{"formula": "Ba2LuH3O2", "sg": "#66", "xc": "r²SCAN", "atomic volume [A^3/atom]": 16.6}
{"formula": "ZrPt", "sg": "#129", "case": "(111) surface plane", "xc": "r²SCAN", "electron work function [eV]": 3.99}
{"formula": "Ti3VO6", "sg": "#7", "xc": "r²SCAN", "shear elastic modulus [GPa]": 85, "Young's modulus [GPa]": 227}
{"formula": "ScCu4P2", "sg": "#136", "xc": "LDA", "calculated density [g cm⁻³]": 6.81, "DOS at E_F [per eV per atom]": 0.26}
{"formula": "silica (SiO2)", "sg": "#152", "xc": "HSE06", "computed energy band gap [eV]": 7.87, "experimental value": "band gap = 9.0 eV (quartz, approximate)"}
{"formula": "Ni3Al2Si3", "sg": "Pmmn", "case": "(115) surface, no spin", "xc": "r²SCAN", "E_surf [J m⁻²]": 1.66}
{"formula": "NdPt3Be2", "sg": "#65", "xc": "r²SCAN", "shear elastic modulus [GPa]": 50, "Young's modulus [GPa]": 136}
{"formula": "Sr2Mg3Se5", "sg": "#10", "xc": "r²SCAN+rVV10", "ΔE_f [eV per atom]": -1.76}